With DFT (r2SCAN), we obtain for K2BaS2 [P-3m1] a formation energy of -1.68 eV per atom.

Calculations on Ta4CoP [P4/mcc] with DFT (r2SCAN) yield a formation energy of -0.48 eV per atom.